formula  symmetry  system  theory  vacuum work function [eV]
Zr2TiN  Immm  (100) face, 9.9 Å film  HSE06 hybrid DFT  2.71
Y2Rh2Zn  C2/c  (100) face, 14.3 Å film  HSE12s  3.30
V4CuTe8  F-43m  (001) face, 10.7 Å film  DFT (PBEsol)  4.92
Mg3TiRh4  R-3m  (10-10) surface, 6.3 Å film  HSE06 hybrid DFT  4.06
Sc2Cu2Sn  P4/mbm  (101) face, 9.3 Å film  DFT-LDA  3.19
MgAg3Ga3  -  (10-11) surface slab, about 13 Å thick (on the ordered crystal's own axes)  DFT (PBEsol)  4.38
Ti2Pd2Sn  R-3m  (0001) face, 14.2 Å film  r2SCAN meta-GGA  3.76
CaInN  P4/nmm  (110) surface, 10.2 Å film  r2SCAN meta-GGA  3.53
ordered Ba0.5Sr0.5  Fd-3m  (110) face, 10.1 Å film  r2SCAN+SOC  2.45
Co4PdNi  P3m1  (11-20) surface, 3.8 Å film  DFT (PBEsol)  4.64
YAuSi  -  (001) surface slab, about 12 Å thick (on the ordered crystal's own axes), with La for the outermost Y  WC  2.07
LaRhPdP2  P4/nmm  (100) face, 6.3 Å film  r2SCAN meta-GGA  3.93